DFT results

| formula | symmetry | system | theory | remark | result |
|---|---|---|---|---|---|
| pristine MgO(100) | - | C atom (bonded to 3 H and Al; one of 2 alike) of intact adsorbed AlMe2Cl, adsorbate coverage of 0.71 per nm² | PBEsol ΔSCF on r²SCAN+rVV10 geometries | its lab check passed, but had no case like this | BE(C 1s) relative to E_vac of the surface prior to adsorption (single-line experimental calibration) 287.95 eV |
| diamond cubic elemental silicon | Fd3̄m, No. 227 | osmium interstitial (Osᵢ), charge +1, spin 1/2, about D2d symmetry, nucleus: Si with 4 Si at 2.35 to 2.36 Å, 4.5 Å from the atom with the most spin, mean of 8 alike | DD-PBE0 on HSE06 geometries | sensitive to the k-mesh | Voronoi atomic spin population ρ 0.004 electrons |
| dissociative electron attachment to gas-phase TaCl₄Br yielding Cl⁻ and TaCl₃Br | - | - | r²SCAN-D4//ωB97X-D3(BJ) | not checked against measurements | reaction threshold energy from thermochemistry at 0 K 0.18 eV |
| Cl-adsorbed W(110) (θ = 4.7 Cl/nm², initially adsorbate-free surface) | - | reaction HCl(g) → Cl(surface) + 1/2 H2(g), surface unit cell of 0.85 nm² | RPBE//r²SCAN+rVV10 | r2SCAN+rVV10 missed its lab check | mean reaction energy between zero coverage and this coverage -1.41 eV |
| amorphous In-Zn oxide (In:Zn = 1:3) | - | In atom (bonded to 5 O; 2.58 Å from the defect) at interstitial H (charge +1; as a hydroxyl; nearest metals Zn at 2.5 Å, In at 2.6 Å, Zn at 2.6 Å, Zn at 2.6 Å and Zn at 2.6 Å) | r2SCAN | such values missed their lab check, which had only other elements; a learned potential made the glass | QCC C_Q for In-115 276 MHz; η (EFG) 0.79 |
| amorphous In-Ga-Zn oxide (In:Ga:Zn = 2:1:1) | - | O atom (bonded to 1 In, 1 Ga and 1 Zn; 2.92 Å from the defect) at interstitial H (charge +1; as a hydroxyl; nearest metals In at 2.6 Å, Ga at 2.6 Å, In at 2.6 Å, Ga at 2.6 Å and In at 2.9 Å) | r2SCAN | such values missed their lab check; a learned potential made the glass; includes a lasting rearrangement of the glass | ¹⁷O quadrupolar coupling constant C_Q 6.12 MHz; η (EFG) 0.55 |
| bare TiN(100) | - | ordered monolayer of the thiol C18H38S (R-SH → RS* + ½ H2, R = octadecyl), 3.2 molecules per nm², 2 per cell | rev-vdW-DF2 | this kind of calculation missed its lab check; such tilts were far too large | average chain tilt angle with respect to the surface normal 56.5 ° |
| α-quartz silicon(IV) oxide | P3₂21, No. 154 | magnesium–sulfur defect pair (MgSi–SO), charge 0, atom: Mg with 4 O at 1.85 to 2.20 Å, part of the defect | r2SCAN | - | net Bader charge on Mg in the ground state 1.69 e |
| amorphous indium gallium zinc oxide with an atomic ratio of In:Ga:Zn = 5:1:6 | - | O atom (bonded to 1 In and 3 Zn; 3.35 Å from the defect) at an O vacancy (charge +2; the missing O was bonded to 2 In and 1 Ga; nearest metals In at 2.2 Å, Ga at 2.5 Å, Zn at 3.2 Å, Zn at 3.3 Å and In at 3.3 Å) | r2SCAN | such values missed their lab check; a learned potential made the glass; includes a lasting rearrangement of the glass | ¹⁷O quadrupolar coupling constant C_Q 3.60 MHz; η (EFG) 0.61 |
| a free-standing (101) film of 8 cation layers cut from non-polar orthorhombic (Pbcn) HfO2 | - | indexed on a 4.9 × 5.7 × 5.2 Å cell, bare | HSE06 on r²SCAN+rVV10 geometries | not checked against measurements; the k-mesh can miss a band edge | ionization energy averaged over both surfaces 7.50 eV; E_vac − E_CBM averaged over both faces 2.09 eV; calculated bandgap energy (counting any surface states) 5.4 eV |
| polar Pca2₁ phase of ZrO₂ with 6.25 cat.% Sc and compensating vacancies on 1.56% of O sites | - | (001) epitaxial film, biaxial strain of 0%, alloy modelled by one Zr₃₀Sc₂O₆₃ SQS, spatially uniform switching via a tetragonal structure | LDA | not checked against measurements | ferroelectric switching barrier 28.2 meV per formula unit; relative energy of the reversed state (initial state = 0, dopants not redistributed) 3.9 meV per formula unit; spontaneous polarization Ps (half the switched charge along c) 52.0 μC/cm² |
| the gas-phase dissociative electron attachment e⁻ + WH2Cl2 → WHCl2⁻ + H | - | - | B2GP-PLYP-D3(BJ)//ωB97X-D3(BJ) | not checked against measurements | reaction threshold energy from thermochemistry at 0 K 1.17 eV |